- wurtzite indium(III) antimonide in #186, +1.6% biaxial strain parallel to (0001): MACE-MPA-0+D3(BJ) (machine-learned potential) strain energy 4.950 meV per atom, average in-plane normal stress (+ tensile, − compressive) 1.390 GPa
- tin monotelluride (SnTe), sheet, uniaxial strain εyy = +1.5%, y in-plane and ⊥ shortest lattice vector: PBE strain energy 1.026 meV per atom, σ2D (uniaxial, tensile positive) 0.469 N/m
- ordered Hf0.8Ti0.2C in #71, -1.6% biaxial strain parallel to (100): MACE-MPA-0 (machine-learned potential) strain energy 11.86 meV per atom, average in-plane normal stress (+ tensile, − compressive) -9.943 GPa
- ScInO3 in #155, +2% biaxial strain parallel to (0001): SevenNet-0 (machine-learned potential) strain energy 8.853 meV per atom, average in-plane normal stress (+ tensile, − compressive) 5.583 GPa
- BaSrHf2O6 in #123, under uniaxial strain of -1.2% in the [001] direction: PET-OMAD-S (machine-learned potential) strain energy 2.047 meV per atom, stress along the uniaxial loading direction (positive for tension) -3.964 GPa
- BaSr3Si4N8 in #8, -1.5% biaxial strain parallel to (001): CHGNet 0.3.0 (machine-learned potential) strain energy 3.347 meV per atom, average in-plane normal stress (+ tensile, − compressive) -2.553 GPa
- BaSrMo2O6 in #123, +2% biaxial strain parallel to (110): PBEsol (remark: doubtful) strain energy 10.23 meV per atom
- ordered Ge0.5Si2.5N4 in #82, +1.5% biaxial strain parallel to (100): GFN1-xTB (tight binding) strain energy 4.154 meV per atom, average in-plane normal stress (+ tensile, − compressive) 4.144 GPa
- In2GaAl2P5 in #160, under uniaxial strain of +1.2% in the [1-100] direction: GFN1-xTB (tight binding) strain energy 0.888 meV per atom, stress along the uniaxial loading direction (positive for tension) 1.032 GPa
- Ag2PbSnS4 in #12, under uniaxial strain of +1.6% in the [100] direction: PET-MAD-S 1.6 (machine-learned potential) strain energy 0.793 meV per atom, stress along the uniaxial loading direction (positive for tension) 0.748 GPa
- WMoS3Se in R3m, +3% biaxial strain in the (0001) plane, other dimensions held: rev-vdW-DF2 strain energy 25.90 meV per atom, average in-plane normal stress (+ tensile, − compressive) 7.223 GPa
- cubic nickel chromite, under uniaxial strain of -0.75% in the [001] direction: rigid-ion Morse (force field) strain energy 0.266 meV per atom, stress along the uniaxial loading direction (positive for tension) -1.060 GPa
- GaAlB2N4 in Amm2, -1% uniaxial strain along [100]: SevenNet-l3i5+D3(BJ) (machine-learned potential) strain energy 1.190 meV per atom, stress along the uniaxial loading direction (positive for tension) -4.698 GPa
- Nb4AsP3 in C2, +0.5% biaxial strain in the (001) plane: PBE strain energy 0.930 meV per atom, average in-plane normal stress (+ tensile, − compressive) 2.023 GPa
- ordered InP0.5As0.5 in #115, +2% [001] uniaxial strain, lateral dimensions fixed: SevenNet-l3i5+D3(BJ) (machine-learned potential) strain energy 2.982 meV per atom, stress along the uniaxial loading direction (positive for tension) 1.728 GPa
- TlGaPAs in Pmm2, -1% uniaxial strain along [001]: LDA strain energy 0.467 meV per atom, stress along the uniaxial loading direction (positive for tension) -0.607 GPa
- TaNb3CN3 in Pmm2, +0.5% uniaxial strain along [001]: PET-OMAD-S (machine-learned potential) strain energy 0.363 meV per atom, stress along the uniaxial loading direction (positive for tension) 2.144 GPa
- ordered AlP0.5Sb0.5 in #160, -1% biaxial strain parallel to (10-10): PET-OMAD-S (machine-learned potential) strain energy 1.799 meV per atom, average in-plane normal stress (+ tensile, − compressive) -1.185 GPa
- In2Ga2N3As in #25, biaxially strained by +1.5% in the (100) plane, cell otherwise fixed: PBEsol strain energy 5.655 meV per atom, average in-plane normal stress (+ tensile, − compressive) 3.828 GPa
- 4H-Ge in P63/mmc, -1.5% biaxial strain in the (0001) plane: PET-OMAD-S (machine-learned potential) strain energy 4.896 meV per atom, average in-plane normal stress (+ tensile, − compressive) -2.360 GPa
- B2 AlNi in Pm-3m, +1.5% biaxial strain in the (111) plane: PET-MAD-S 1.6 (machine-learned potential) strain energy 5.524 meV per atom, average in-plane normal stress (+ tensile, − compressive) 4.913 GPa
- cubic vanadium monoxide, biaxially strained by +3% in the (110) plane, cell otherwise fixed: PBEsol (remark: doubtful) strain energy 18.87 meV per atom
- magnesium sulphide (MgS) in #186, -1.5% biaxial strain parallel to (0001): PET-MAD-S 1.6 (machine-learned potential) strain energy 3.443 meV per atom, average in-plane normal stress (+ tensile, − compressive) -1.641 GPa
- IGZO (InGaZnO4) in #160, under uniaxial strain of -3% in the [0001] direction: PBEsol strain energy 6.044 meV per atom, stress along the uniaxial loading direction (positive for tension) -5.227 GPa